Calculated properties

| crystal | system | functional | remark | migration energy barrier to a distance of 10 Å, referenced to the lowest site [eV] |
|---|---|---|---|---|
| an extra Ru atom in amorphous Y2Si2O7 | charge 0, mean over cells | r²SCAN+rVV10 on r²SCAN geometries | not checked against measurements; a learned potential made the glass; a saddle is unconfirmed | 2.68 |
| an extra Zn atom in amorphous SiOₓ with x = 1.5 | charge 0, mean over cells | DD-PBE0 on r²SCAN geometries | not checked against measurements; the glass is a bond-switching model | 1.42 |
| Sn_i in amorphous Al₂O₃ | in charge state +2, mean value across supercells | PBEsol on r²SCAN geometries | not checked against measurements; a learned potential made the glass; a lower path may be missing | 4.27 |
| excess Cu atom dissolved in fluorosilicate glass (SiOF) at 7% F | in charge state 0, mean value across supercells | HSE06 on r²SCAN geometries | not checked against measurements; the glass is a bond-switching model | 0.36 |
| Sb_i in amorphous Al₂O₃ | in charge state +1, mean value across supercells | r²SCAN+rVV10 on r²SCAN geometries | not checked against measurements; a learned potential made the glass; a lower path may be missing | 4.65 |
| an extra In atom in hydrogenated amorphous carbon (a-C:H) with 36% H | charge +1, mean over cells | HSE06 on r²SCAN geometries | not checked against measurements; the glass is a bond-switching model | 1.74 |
| Mn_i in amorphous SiO₂ | in charge state 0, mean value across supercells | PBEsol on r²SCAN geometries | not checked against measurements; a learned potential made the glass | 1.84 |
| an extra Co atom in borosilicate glass with four B to 15 Si | charge +1, mean over cells | PBEsol on r²SCAN geometries | not checked against measurements; the glass is a bond-switching model | 0.68 |
| an extra Pb atom in amorphous Si3N4 | charge 0, mean over cells | DD-PBE0 on r²SCAN geometries | not checked against measurements; a learned potential made the glass; the guest binds to a flaw of the glass in some cells; a lower path may be missing | 6.85 |
| Cu_i in amorphous WO₃ | in charge state +2, mean value across supercells | r²SCAN | not checked against measurements; a learned potential made the glass; a lower path may be missing | 1.94 |
| Na_i in amorphous Y₂Si₂O₇ | in charge state +1, mean value across supercells | HSE06 on r²SCAN geometries | not checked against measurements; a learned potential made the glass; a lower path may be missing | 2.62 |
| Li_i in amorphous SiO₂ | in charge state +1, mean value across supercells | DD-PBE0 on r²SCAN geometries | the same calculation in r2SCAN missed its lab check; a learned potential made the glass | 0.62 |
| Ru_i in amorphous La₂Si₂O₇ | in charge state 0, mean value across supercells | PBEsol on r²SCAN geometries | not checked against measurements; a learned potential made the glass | 2.05 |
| additional K atom in BPSG containing three B and two P atoms for every 14 Si atoms | in charge state +1, mean value across supercells | HSE06 on r²SCAN geometries | not checked against measurements; the glass is a bond-switching model | 2.05 |
| Mo_i in amorphous SiO₂ | in charge state +1, mean value across supercells | PBEsol on r²SCAN geometries | the same calculation in r2SCAN missed its lab check; a learned potential made the glass | 1.15 |
| Y dissolved interstitially in low-k organosilicate glass (SiCOH) with two CH3 groups for every three Si | in charge state +1, mean value across supercells | PBEsol on r²SCAN geometries | not checked against measurements; the glass is a bond-switching model; charge or spin leaves the guest in some cells; a lower path may be missing; an electronic state is unsure; a saddle is unconfirmed | 4.24 |
| an extra Zn atom in amorphous silicon oxycarbide with 9% C and no H | charge 0, mean over cells | PBEsol on r²SCAN geometries | not checked against measurements; the glass is a bond-switching model; a lower path may be missing | 1.35 |
| an extra Cd atom in organosilicate glass (SiCOH) with two methyl groups to three Si | charge 0, mean over cells | r²SCAN+rVV10 on r²SCAN geometries | not checked against measurements; the glass is a bond-switching model | 0.53 |
| an extra Cu atom in amorphous La2Si2O7 | charge +1, mean over cells | r²SCAN | not checked against measurements; a learned potential made the glass; a lower path may be missing | 1.63 |
| extra Ca atom in organosilicate glass (SiCOH) with one methyl group to three Si | in charge state +2, mean value across supercells | r²SCAN+rVV10 on r²SCAN geometries | not checked against measurements; the glass is a bond-switching model | 1.26 |
| extra Ru atom in organosilicate glass (SiCOH) with one methyl group to three Si | in charge state 0, mean value across supercells | r²SCAN | not checked against measurements; the glass is a bond-switching model; a saddle is unconfirmed; a lower path may be missing | 2.36 |
| Mo_i in amorphous Zr₂Al₂O₇ | in charge state 0, mean value across supercells | PBEsol on r²SCAN geometries | not checked against measurements; a learned potential made the glass | 3.83 |
| excess Ba atom dissolved in fluorosilicate glass (SiOF) at 7% F | in charge state +2, mean value across supercells | r²SCAN | not checked against measurements; the glass is a bond-switching model | 1.27 |
| interstitial Ca in amorphous BN with sp²-hybridized bonding | in charge state 0, mean value across supercells | HSE06 on r²SCAN geometries | not checked against measurements; the glass is a bond-switching model; the guest binds to a flaw of the glass in some cells; a lower path may be missing | 3.09 |
| K_i in amorphous Si₂N₂O | in charge state +1, mean value across supercells | HSE06 on r²SCAN geometries | not checked against measurements; a learned potential made the glass; the guest binds to a flaw of the glass in some cells | 5.07 |
| La_i in amorphous ZrO₂ | in charge state +3, mean value across supercells | PBEsol on r²SCAN geometries | not checked against measurements; a learned potential made the glass; a lower path may be missing; a saddle is unconfirmed | 6.30 |
| an extra Sn atom in hydrogenated amorphous silicon carbonitride (SiCN:H) with 39% H | charge 0, mean over cells | HSE06 on r²SCAN geometries | not checked against measurements; the glass is a bond-switching model; a lower path may be missing; an electronic state is unsure | 2.78 |
| an extra Ga atom in fluorosilicate glass (SiOF) with 7% F | charge +1, mean over cells | DD-PBE0 on r²SCAN geometries | not checked against measurements; the glass is a bond-switching model; a lower path may be missing | 0.91 |
| Al_i in amorphous Na₂Si₂O₅ | in charge state 0, mean value across supercells | r²SCAN+rVV10 on r²SCAN geometries | not checked against measurements; a learned potential made the glass; charge or spin leaves the guest in some cells; a saddle is unconfirmed; a lower path may be missing | 3.99 |
| Ru dissolved interstitially in a-SiCN:H with 21% H | in charge state 0, mean value across supercells | PBEsol on r²SCAN geometries | not checked against measurements; the glass is a bond-switching model; an electronic state is unsure; the guest binds to a flaw of the glass in some cells; a lower path may be missing | 5.41 |
| excess Cs atom dissolved in fluorosilicate glass (SiOF) at 7% F | in charge state +1, mean value across supercells | r²SCAN+rVV10 on r²SCAN geometries | not checked against measurements; the glass is a bond-switching model | 1.73 |
| an extra Ca atom in amorphous SiOₓ with x = 1.5 | charge +1, mean over cells | DD-PBE0 on r²SCAN geometries | not checked against measurements; the glass is a bond-switching model; charge or spin leaves the guest in some cells | 0.92 |